Compound & Case & Functional & Remark & Polymorph energy of the bulk from which the slab was cut, measured from the monoclinic (P21/c) bulk [meV per cation] \\
\hline
unsupported 8-cation-layer HfO$_2$ (112) slab cleaved from the tetragonal P42/nmc phase & indexed on a 3.6 × 3.6 × 5.2 Å cell, with 1 HF taken up on each face per 36 Å² cell & r2SCAN+rVV10 & not checked against measurements & 127.8 \\
unsupported 5-cation-layer ZrO$_2$ (101) slab cleaved from the tetragonal P42/nmc phase & indexed on a 3.6 × 3.6 × 5.2 Å cell, with 1 × (3 O replaced by 2 N) on each face per 45 Å² cell & PBEsol on r2SCAN+rVV10 geometries & not checked against measurements & 78.7 \\
vacuum-separated Hf$_{0.5}$Zr$_{0.5}$O$_2$ (010) slab containing 6 cation planes and constructed from the nonpolar orthorhombic structure (space group Pbcn) & indexed on a 4.9 × 5.7 × 5.2 Å cell, Hf and Zr in alternate planes, with 1 H2O taken up on each face per 26 Å² cell & r2SCAN+rVV10 & not checked against measurements & 131.9 \\